Computed values

[DFT-PBE] rutile GeO2 (space group P42/mnm), (100) surface, 11.1 Å film: specific surface energy = 0.8 J m-2
[DFT-PBE] (1 0 0) tetragonal InGaTe₅ surface (space group I4̄), 11.9-Å-thick slab (remark: doubtful: it includes the strain energy of another functional's geometry): specific surface energy = 0.1 J m-2